Calculated properties

Task: estimate the HSE06 ΔSCF on r²SCAN+rVV10 geometries result for a surface Zn atom (bonded to 3 O, and to Cl of the adsorbate; 0.9 Å below the adsorbate-free surface's top heavy atom) beside intact adsorbed TaCl5 on amorphous InGaZnO₄ with 6.9 OH groups/nm² (at a coverage of 0.86/nm²) (remark: its lab check passed, but had no case like this; one small patch, and a learned potential made the glass; the surface is metastable, as it has a lower form; its calibration, in a metal, may not carry over; at best metastable, as a reacted form is lower; a bond of the surface opens).
Answer: Zn 2p3/2 core-level binding energy (CLBE, from the surface's pre-adsorption vacuum level, aligned to one measured peak) 1026.43 eV

Q: What does r²SCAN ΔSCF on r²SCAN+rVV10 geometries give for a surface Zn atom (bonded to 3 O, and to N of the adsorbate; 1.1 Å below the adsorbate-free surface's top heavy atom) beside the adsorbed product of the step OH* + aniline → NHPh* + H2O on hydroxylated wurtzite ZnO(0001), with 5.6 bridging OH per nm² (coverage 0.92 per nm²) (remark: the slab has an unscreened polarization field; the slab's own field lowers the top's lines by roughly 0.2 eV against the substrate's; its calibration, in a metal, may not carry over; the product may have lower forms)?
A: The Zn 2p3/2 core-level binding energy (CLBE, from the surface's pre-adsorption vacuum level, aligned to one measured peak) is 1024.24 eV.